Computed values

## monoclinic HfO2 (space group #14), Ir_Hf center, total magnetic moment 0 μB for q = +1 and 1 μB for q = 0
r2SCAN results
remark: the spin is unsure; a lower electronic state was found; the host also self-traps holes; such barriers missed their lab check, and real ones can be far lower
classical capture barrier from the configuration-coordinate curves (hole capture at charge 0): 0.00 eV
Marcus capture barrier (hole capture at charge 0): 0.00 eV

## amorphous Si3N4 with 4.3 NH2 and 4.3 NH per nm², carrying the product of Ru(tmm)(CO)3 → Ru(tmm)(CO)2* + CO, reaction Ru(tmm)(CO)2* + H2 → Ru(tmm)(CO)(H2)* + CO, 1.16 nm² cell
rev-vdW-DF2//r2SCAN+rVV10 results
remark: not checked against measurements; a lower path may exist; its edge-sharing tetrahedra may be unusually reactive; one patch of a glass that a learned potential made; the slab has a lower form
activation barrier (from the adsorbed state): 1.97 eV
transition-state energy (relative to the separated reactants): 1.88 eV

## amorphous Ga-Zn-O with Ga:Zn = 1:2, O atom (bonded to 2 Ga and 2 Zn; 3.69 Å from the defect) at an O vacancy holding two H (charge +2; as one H on metal and a hydroxyl; the missing O was bonded to 1 Ga and 3 Zn; nearest metals Ga at 1.9 Å, Zn at 1.9 Å, Zn at 2.1 Å, Zn at 2.8 Å and Zn at 3.3 Å)
r2SCAN results
remark: not checked against measurements; a learned potential made the glass; without the cell's charged background, about 0.2 eV higher per unit of positive charge; with the core hole its sign may differ
initial-state O 1s binding-energy shift (relative to its element's mean in the defect-free film): 0.03 eV
initial-state O 1s binding-energy shift (relative to the same atom without the defect): 0.01 eV

## H-terminated Si(110) (apart from the reaction site), band of the antisymmetric Si-H stretch of SiH3 bonded to Ge (2 modes per cell) at the reacting site after the step Si2H6(g) → SiH3* + SiH3* (at two bonded surface atoms (bare Ge and bare Ge)), 1.3 nm² surface cell
PBEsol results
remark: the product may have lower forms
harmonic wavenumber (intensity-weighted mean): 2139 cm-1

## an isolated pair of neutral Br and Nb atoms, lowest electronic state found, classical scattering by the repulsive part of the potential, by centre-of-mass energy
scalar-relativistic CCSD(T) results
remark: not checked against measurements; less sure, as one determinant describes the pair poorly
momentum-transfer cross section (at 100 eV): 4.78 Å²
momentum-transfer cross section (at 300 eV): 2.96 Å²
momentum-transfer cross section (at 1000 eV): 1.55 Å²
momentum-transfer cross section (at 3000 eV): 0.822 Å²

## Ru (space group #194), Ru vacancy at the pure-edge prismatic dislocation with an ⟨a⟩ Burgers vector, b = 1/3⟨11-20⟩, line direction [0001], slip plane (1-100), one defect per 8.5 Å of dislocation line
RPBE on PBEsol geometries results
remark: the same calculation in r2SCAN missed its lab check in other metals
binding energy to the dislocation (positive if they attract): 1.85 eV

## amorphous Si40O70 cell representing SiOₓ at x = 1.75, one H2 molecule, lowest-energy site in one cell, centered 3.08 Å from the nearest atom of the pristine glass, shortest contact H–O 2.73 Å
PBE0-D3(BJ) on r2SCAN+rVV10 geometries results
remark: not checked against measurements; the glass is a bond-switching model
solution energy (from the free gas, negative if bound): -0.16 eV

## reaction RuF4* → RuF3* + F* on Al-terminated RuAl(100) precovered with 5.6 CH3 per nm², supercell area of 1.07 nm²
harmonic transition-state theory on RPBE//rev-vdW-DF2 results
remark: the layer rearranges into a higher form than its reference, and a lower one may exist
log10 of the forward rate constant in s⁻¹ (200 °C): 7.1
log10 of the forward rate constant in s⁻¹ (300 °C): 8.3
log10 of the forward rate constant in s⁻¹ (400 °C): 9.0
log10 of the backward rate constant in s⁻¹ (300 °C, per site at unit coverages): -4.6